Crystal & Space group & Theory & Volume per atom [Å³ per atom] \\
\hline
Ga3Mn4V2 & P-3m1 & r²SCAN & 14.1 \\
AlV4C2As & P-6m2 & r²SCAN & 11.8 \\